Crystal & Case & Method & Remark & Result \\
\hline
wurtzite gallium(III) nitride & pair made of Ga-site Fe and a N interstitial (Fe$_{Ga}$–N$_{i}$), ground-state structure at each charge state q & DFT-r2SCAN & not checked against measurements & ΔV$_{rel}$ (q = +1, E$_{F}$ = E$_{V}$) 11.3 Å^3; ΔV$_{rel}$ (q = +1, E$_{F}$ = E$_{C}$) 17.0 Å^3; strain derivative of the defect formation energy, dE_f/dε, for biaxial tension in the (001) plane, q = +1, E$_{F}$ at the VBM -287 meV/%; dE_f/dε for uniaxial stress ∥ [100] (ε > 0 in tension, q = +1, E$_{F}$ = E$_{VBM}$, min. over orientations) -126 meV/%; maximum strain derivative of the defect formation energy over orientations, uniaxial tension along [100], charge state +1, Fermi level at the VBM -39 meV/% \\
A-type lanthanum(III) oxide & pair made of La-site Be and a La monovacancy (Be$_{La}$–V$_{La}$), lowest-energy structure on the migration pathway & DFT-HSE06 & the pair may not be bound; a rival form or path lies close; not checked against measurements & ΔV$_{rel}$ (q = -4, E$_{F}$ = E$_{V}$) 5.0 Å^3; ΔV$_{rel}$ (q = -4, E$_{F}$ = E$_{C}$) 1.6 Å^3 \\